When Ag5FBr4 (I4/mmm, no. 139) (under 1.5 GPa) is calculated with PBE+D3(BJ) (remark: doubtful: so small a gap may close between the k-points), the theoretical band gap Eg is 0.0 eV.

We ran SevenNet-l3i5+D3(BJ) (machine-learned potential) on ordered Ta1.5Nb0.5O5 (Pm, no. 6) (under 20 GPa) and found that its cell volume per atom is 13 Å3/atom.